crystal & symmetry & system & method & remark & result \\
\hline
GeC & #194 & started as NiAs type & GFN1-xTB (tight binding) & - & volume per atom 11.1 Å³ per atom \\
Al$_{5}$As$_{2}$Sb$_{3}$ & #160 & - & PET-OMat-S (machine-learned potential) & - & enthalpy of formation -0.25 eV atom⁻¹ \\
RuNbO$_{4}$ & #65 & +0.8% biaxial strain in the (100) plane & PBE & - & volume per atom 11.6 Å³ per atom \\
TiPtPd$_{2}$Si$_{4}$ & #6 & - & PBEsol & - & shortest Si–neighbor distance in the first coordination shell 2.420 Å; d$_{max}$ from Si to its first coordination shell 2.714 Å \\
HfWN$_{2}$ & #187 & - & LDA & - & Debye characteristic temperature from elastic data 570.8 K \\
YbPd$_{2}$Pb$_{2}$ & #139 & - & PET-OMat-S (machine-learned potential) & doubtful: it relaxed to a cell whose proportions differ from the given one's by over 8%; without LO-TO splitting & highest optical phonon frequency at Γ 166 cm^-1 \\
AlGa$_{3}$O$_{6}$ & #146 & +2% biaxial strain in the (0001) plane & PBE & - & volume per atom 10.0 Å³ per atom \\
ScAlN2 & P3m1 & on the lattice of AlGaN2 & r2SCAN & - & static dielectric constant ε$_{0}$ 9.7 \\
HfZr$_{3}$O$_{8}$ & #1 & - & MACE-MPA-0+D3(BJ) (machine-learned potential) & - & B$_{0}$ 180 GPa \\
CdMg$_{4}$S$_{3}$Se$_{2}$ & #160 & - & r2SCAN & - & directionally averaged hole effective mass (harmonic mean) 0.667 m_e \\
Ti2SnO & Cmmm & - & PBE & - & volume per atom 16.2 Å³ per atom \\
WMo$_{3}$S$_{8}$ & - & sheet, +4.5% uniaxial strain along a shortest lattice vector & GFN1-xTB (tight binding) & - & electron effective mass m* 0.51 m_e \\
AgCuCr2O4 & C2/m & +6.75% shear strain between [100] and [010] & LDA & - & magnetization M 0.75 Bohr magnetons per atom \\
HgPb$_{3}$STe$_{3}$ & #25 & - & PET-OMat-S (machine-learned potential) & - & volume per atom 33.6 Å³ per atom \\
normal spinel Mg$_{2}$SnO$_{4}$ & - & - & PBE & - & volume per atom 11.6 Å³ per atom \\
WMoRu$_{6}$ & #187 & -1.5% uniaxial strain along [1-100] & PBE & - & cell length a 5.444 Å; length of lattice vector c 4.375 Å; theoretical density 12.98 g cm⁻³; nearest-neighbor distance averaged over all atoms 2.696 Å; shortest Ru–neighbor distance in the first coordination shell 2.695 Å; d$_{max}$ from Ru to its first coordination shell 2.776 Å \\